First-principles data

Sr2CaPt4Ga3 (space group P-4m2) by r2SCAN => states at Fermi level with spin-orbit coupling 0.50 per eV per atom
SrZn$_2$Bi$_2$ intermetallic (space group No. 139) by r2SCAN+rVV10 => states at Fermi level with spin-orbit coupling 0.21 per eV per atom
Nb5WMo6 (space group Immm) by r2SCAN => states at Fermi level with spin-orbit coupling 0.53 per eV per atom
Mn4NiPt5 (space group Pmmm) by r2SCAN => states at Fermi level with spin-orbit coupling 0.49 per eV per atom, cohesive energy with spin-orbit coupling 4.93 eV/atom